First-principles data

Formula, Symmetry, Theory, Remark, Formation energy [eV per atom]
AsAuS₂, Pm, BEEF-vdW, -, -0.03
Ag₂BeGeTe₄, I4̄2m, LDA, doubtful: it includes the strain energy of another functional's geometry, -0.03
BaCuFP, P4/nmm, PBEsol, -, -1.81
AlN₃ScY, P3m1, N12, -, -1.31
CdClIO₂Pb₂, Cm, rVV10, -, -1.26
AlI₄LiNa₂, I4/mmm, WC, -, -1.07
AlBaGaS₄, P4/nbm, PBEsol, -, -1.37
Au₂CdS₃SeSn, Cm, r2SCAN+D3(BJ), doubtful: it includes the strain energy of another functional's geometry, -0.31
InTiGa2, P4/mmm, AM05, -, -0.23
Cl₂HLa, R3m, r2SCAN+D3(BJ), -, -2.17
TiRu6P4, P-6m2, PET-OMAD-S (machine-learned potential), -, -0.69
ZnAl2GeN4, I-42m, PET-MAD-S 1.6 (machine-learned potential), -, -1.02
Br₃FHRb₅, Cm, HSE06, -, -1.70
GeIr₂Sb, Pmc2₁, HSE06, doubtful: it includes the strain energy of another functional's geometry, -0.43
AlCaIn₅, P4/mmm, MS1, doubtful: it includes the strain energy of another functional's geometry, -0.19
PdPtY₂, Fm3̄m, optB88-vdW, doubtful: it includes the strain energy of another functional's geometry, -1.14